nickel gallium silicide Ni3Ga3Si4 [Im-3m], (211) surface, no spin | r²SCAN | work function: 4.4 eV
A15 Mo3Ge(100) surface | GGA-PBEsol | work function: 4.4 eV
KGa4AlSnP6(11-20) surface [P3m1] | r²SCAN | work function: 4.6 eV
Cu4Si5S8 [I-4m2], (112) surface | r²SCAN | work function: 5.2 eV
intermetallic KTlPb(001) surface [P4/nmm] | r²SCAN | work function: 2.5 eV
tantalum nitride Ta5N6 [P6_3/mcm], (10-12) surface | r²SCAN | work function: 3.4 eV
intermetallic Li2Ag(20-21) surface [P6/mmm] | GGA-PBEsol | work function: 3.1 eV
thallium yttrium telluride TlYTe4 [P4/nmm], (111) surface | r2SCAN+rVV10 | work function: 4.4 eV
TiNbRu2 [P4/mmm], (114) surface | GGA-PBEsol | work function: 4.0 eV
Hf2Ni [I4/mcm], (100) surface, no spin | r²SCAN | work function: 3.8 eV
barium palladium antimonide BaPd3Sb4 [Cmcm], (100) surface | r²SCAN | work function: 3.9 eV
intermetallic HfZrRu2(110) surface [Fm-3m] | r²SCAN | work function: 4.3 eV
CaDy2Ta2WN6(010) surface [C222_1] | r²SCAN | work function: 3.0 eV
Ac2Sb3S2(010) surface [Cmcm] | r²SCAN | work function: 5.2 eV
Sn3SbTe2(12-32) surface [P-3m1] | r2SCAN+rVV10 | work function: 4.5 eV
YPdSi2 [Cmcm], (170) surface | r2SCAN+rVV10 | work function: 4.3 eV